formula; symmetry; functional; result
Cd2HgSeS2; Cmc21; G0W0 with spin-orbit coupling; theoretical band gap 1.46 eV
Ti4ZnN5; I4/m; DFT-r2SCAN; net spin moment 0.00 μB per atom